At the PBE level, rhombohedral C5Hf2Ta3 (space group R-3m, No. 166) (P = 3 GPa) shows a ΔV/V of -1.011 %. At the EAM (force field) level, monoclinic Co5Ni (space group P2/m, No. 10) ((001) biaxial strain, ε = +1.5%) shows an average volume per atom of 11.8 Å3/atom. At the PBEsol level, rhombohedral CoMgO2 (space group R-3m, No. 166) (remark: without LO-TO splitting) shows a highest Γ-point phonon frequency of 550 1/cm. According to PET-MAD-S 1.6 (machine-learned potential), orthorhombic Hg4Se3Te (space group Pmm2, No. 25) has a ΔHf of -0.24 eV atom⁻¹.